Y substituting for Hf at a (011)-oriented head-to-tail 90° domain wall in ferroelectric orthorhombic HfO2 (Pca21), a twin that exchanges b and c, by the operation (a,c,b), charge -1, defect at (0.5, 0.5, 0) of the non-polar parent's cell, one defect per 74 Å² of wall, wall moving with oxygen staying in its cation tetrahedron
functional: r2SCAN+rVV10
remark: not checked against measurements
activation energy for motion of an equal area of pristine domain wall: 0.069 eV

La_Hf + V_O complex at the (100)-plane 180° domain wall in Pca2₁ orthorhombic HfO2, with the tetragonal pattern kept and the polar layers in register, charge +1, defect at (0, 0, 0) and (0.25, -0.25, 0.25) of the non-polar parent's cell, 3-fold O site, one defect per 51 Å² of wall, wall moving with oxygen staying in its cation tetrahedron
functional: r2SCAN on r2SCAN+rVV10 geometries
remark: not checked against measurements; depends on the cell's width
activation energy for motion of an equal area of pristine domain wall: 0.321 eV

Li in place of Zn at the 180° domain wall on (21-30) in wurtzite ZnO, an IDB* with a kink every 2½ cells, whose step moves those kinks, charge -1, one defect per 89 Å² of wall
functional: LDA on r2SCAN+rVV10 geometries
remark: not checked against measurements
activation energy for motion of an equal area of pristine domain wall: 0.524 eV

proton bound to oxygen at the 180-degree domain wall on (010) in polar orthorhombic (Pca21) ZrO2, with the tetragonal pattern kept and the polar layers in register, charge +1, defect at (0.25, 0.75, 0.25) of the non-polar parent's cell, 3-fold O site, one defect per 54 Å² of wall, wall moving with oxygen staying in its cation tetrahedron
functional: PBEsol on r2SCAN+rVV10 geometries
remark: not checked against measurements
activation energy for motion of an equal area of pristine domain wall: 0.098 eV

H dopant on the N sublattice at the (11-20)-plane 180° domain wall in wurtzite AlN, the armchair inversion boundary, charge +2, one defect per 107 Å² of wall, wall moving held flat
functional: LDA on r2SCAN+rVV10 geometries
remark: not checked against measurements
activation energy for motion of an equal area of pristine domain wall: 1.946 eV

La_Zr + V_O complex at the (100)-plane 180° domain wall in Pca2₁ orthorhombic ZrO2, with the tetragonal pattern reversed and the polar layers in register, charge +1, defect at (0, 0, 0) and (0.25, -0.25, 0.25) of the non-polar parent's cell, 3-fold O site, one defect per 51 Å² of wall, wall moving with oxygen crossing the cation plane
functional: PBEsol on r2SCAN+rVV10 geometries
remark: not checked against measurements
activation energy for motion of an equal area of pristine domain wall: 0.086 eV

O in place of N at the 180° domain wall on (21-30) in wurtzite GaN, an IDB* with a kink every 2½ cells, whose step moves those kinks, charge +1, one defect per 87 Å² of wall
functional: r2SCAN+rVV10
remark: not checked against measurements
activation energy for motion of an equal area of pristine domain wall: 1.138 eV

O-bonded H_i⁺ at the (21-30) 180° domain wall in w-ZnO, an IDB* with a kink every 2½ cells, whose step moves those kinks, charge +1, one defect per 89 Å² of wall
functional: HSE06 on r2SCAN+rVV10 geometries
remark: not checked against measurements
activation energy for motion of an equal area of pristine domain wall: 0.486 eV

Sc in place of Ga paired with a vacancy of N at the 180° domain wall on (10-10) in wurtzite GaN, the zigzag inversion boundary IDB*, charge +1, defect at (0.333, 0.667, 0) and (0.333, 0.667, -0.5) of the non-polar parent's cell, one defect per 99 Å² of wall, wall moving held flat
functional: r2SCAN on r2SCAN+rVV10 geometries
remark: not checked against measurements
activation energy for motion of an equal area of pristine domain wall: 3.418 eV

a vacancy of O at the 180° domain wall on (010) in polar orthorhombic (Pca21) Hf0.5Zr0.5O2, with the tetragonal pattern kept and the polar layers in register, cations ordered in planes that alternate along c, at +1% biaxial strain across the polar axis, charge +2, defect at (0.25, 0.75, 0.25) of the non-polar parent's cell, 3-fold O site, one defect per 53 Å² of wall, wall moving with oxygen staying in its cation tetrahedron
functional: r2SCAN on r2SCAN+rVV10 geometries
remark: not checked against measurements
activation energy for motion of an equal area of pristine domain wall: 0.203 eV

Al in place of Zr paired with a vacancy of O at the 180° domain wall on (010) in polar orthorhombic (Pca21) ZrO2, with the tetragonal pattern reversed and the polar layers in register, which is locally Pbca, charge +1, defect at (0, 0, 0) and (-0.25, -0.25, 0.25) of the non-polar parent's cell, 3-fold O site, one defect per 54 Å² of wall, wall moving with oxygen crossing the cation plane
functional: PBEsol on r2SCAN+rVV10 geometries
remark: not checked against measurements
activation energy for motion of an equal area of pristine domain wall: 0.650 eV

Y impurity replacing Hf at the 180° DW on (110) in the polar o-phase (Pca2_1) of Hf0.5Zr0.5O2, with the tetragonal pattern reversed and the polar layers in register, cations ordered in planes that alternate along c, charge -1, defect at (0.5, 0.5, 0) of the non-polar parent's cell, one defect per 74 Å² of wall, wall moving with oxygen crossing the cation plane
functional: r2SCAN on r2SCAN+rVV10 geometries
remark: not checked against measurements; depends on the cell's width
activation energy for motion of an equal area of pristine domain wall: 0.262 eV

Al impurity replacing Hf at the 180° DW on (110) in the polar o-phase (Pca2_1) of HfO2, with the tetragonal pattern reversed and the polar layers in register, charge -1, defect at (0, 0, 0) of the non-polar parent's cell, one defect per 73 Å² of wall, wall moving with oxygen crossing the cation plane
functional: LDA on r2SCAN+rVV10 geometries
remark: not checked against measurements; depends on the cell's width
activation energy for motion of an equal area of pristine domain wall: 0.271 eV

O dopant on the N sublattice at the (10-10)-plane 180° domain wall in wurtzite AlN, the zigzag inversion boundary IDB*, charge +1, one defect per 185 Å² of wall, wall moving held flat
functional: r2SCAN on r2SCAN+rVV10 geometries
remark: not checked against measurements
activation energy for motion of an equal area of pristine domain wall: 6.017 eV

Mg impurity replacing Hf at the 180° DW on (010) in the polar o-phase (Pca2_1) of Hf0.5Zr0.5O2, with the tetragonal pattern kept and the polar layers in register, cations ordered in planes that alternate along c, charge -2, defect at (0, 0, 0) of the non-polar parent's cell, one defect per 53 Å² of wall, wall moving with oxygen staying in its cation tetrahedron
functional: r2SCAN+rVV10
remark: not checked against measurements
activation energy for motion of an equal area of pristine domain wall: 0.141 eV

Sc substituting for Al paired with an N vacancy at the 180° domain wall on (10-10) in wurtzite AlN, the zigzag inversion boundary IDB*, charge +1, defect at (0.333, 0.667, 0) and (0.333, 0.667, -0.5) of the non-polar parent's cell, one defect per 93 Å² of wall, wall moving held flat
functional: LDA on r2SCAN+rVV10 geometries
remark: not checked against measurements
activation energy for motion of an equal area of pristine domain wall: 2.976 eV